First-principles data

r2SCAN+rVV10 gives Pt3Se4TeS [Cm] (remark: doubtful: it includes the strain energy of another functional's geometry) an excess enthalpy over a mechanical mixture of C2/m Pt3Se4Te2 and C2/m Pt3Se4S2 of 7.918 meV per atom.
PET-OMat-S (machine-learned potential) predicts that CdHg4Zn3Te8 [P3m1] has an atomic volume of 34 Å3/atom.
r2SCAN+rVV10 predicts that ZnWS4 [C2/c] (remark: without LO-TO splitting) has a highest optical phonon frequency at Γ of 457 1/cm.
HSE12 gives RbNa2Sc3S6 [Cm] a calculated minimum direct energy gap of 3.755 eV, a G_VRH of 26.85 GPa, a Hill-averaged Young's modulus of 68.84 GPa, a Poisson's ratio (Voigt–Reuss–Hill average) of 0.282, an isotropic aggregate V_P of 5.540 km s⁻¹ and a polycrystalline shear wave velocity of 3.054 km s⁻¹.
MACE-MPA-0 (machine-learned potential) gives Rb2MgSiTe4 [I-42m] an elastic modulus C11 of 19.95 GPa, an elastic modulus C12 of 9.33 GPa, an elastic modulus C13 of 5.32 GPa, an elastic modulus C33 of 51.02 GPa and an elastic modulus C44 of -3.68 GPa.
r2SCAN+SOC predicts that CsRbH2Te2 [Pm] has a ΔH_f of -0.7 eV/atom.
PBEsol+DMFT gives ZrRu3Si2 [P6/mmm] a calculated energy gap of 0.0 eV.
MN15-L gives Cd4SSe3 [I-42m] a calculated minimum direct energy gap of 1.278 eV.
r2SCAN predicts that Li3LuBr6 [R3] has a D_calc of 4.381 g cm⁻³, an average nearest-neighbor distance of 2.687 Å, an a of 6.842 Å, a c of 18.94 Å and a mean bond length between the Li site and its 6 nearest neighbours of 2.769 Å.
OFR2 gives In2B2P3As [P-4m2] a calculated energy gap of 0.0 eV.
MACE-MPA-0 (machine-learned potential) gives SnGeO4 [Pmmm] a wavenumber of the lowest-lying optical phonon at the Brillouin zone centre (negative if imaginary) of 87.46 1/cm.
HSE06 gives NbTi3Si2Ge2 [Pm] a DOS near E_F (about ±0.2 eV) of 0.405 states/eV per atom.
HSE06 predicts that AgCu2AsTe4 [I-42m] (ε_biax = -1.6% in the (001) plane) has a total energy per atom referenced to zero strain of 2.641 meV per atom and an average in-plane stress (σ_xx + σ_yy)/2 (tensile > 0) of -0.949 GPa.
r2SCAN predicts that MgHgS2 [R-3m] has an elastic modulus C44 of -1.37 GPa.
LDA gives NbRh3Ge2 [P4/mmm] a DOS near E_F (about ±0.2 eV) of 0.858 states/eV per atom.
PET-OMat-S (machine-learned potential) predicts that RuCu [P4mm] has a wavenumber of the lowest-lying optical phonon at the Brillouin zone centre (negative if imaginary) of 85.30 1/cm.